At the EAM (force field) level, the (110) surface of Ta3W5 in P4/mmm (4.5 Å film) shows a surface energy of 2.26 J/m2. According to GGA-PBEsol, the (001) CuTiSb surface in I4/mmm (6.7 Å film) has a surface energy of 0.95 J/m2. According to SevenNet-0 (machine-learned potential), the (110) SnAgSb surface in F-43m (7.1 Å film) has a surface energy of 0.27 J/m2. According to MACE-MPA-0 (machine-learned potential), the (100) Ti3Ge2 surface in P4/mbm (6.7 Å film) has a surface energy of 2.14 J/m2. At the GGA-PBEsol level, the (010) surface of Mg4La2IrRh in Amm2 (8.3 Å film) shows a surface energy of 1.03 J/m2. At the PET-OMat-S (machine-learned potential) level, the (001) Fe2Mn5 surface in C2/c (12.5 Å film) shows a surface energy of 2.98 J/m2. At the GGA-PBEsol level, the (100) PdK2S2 surface in Immm (5.4 Å film) shows a surface energy of 0.89 J/m2. At the HSE level, the (110) surface of Ba2CdTeO6 in Fm-3m (8.8 Å film) shows a surface energy of 1.02 J/m2.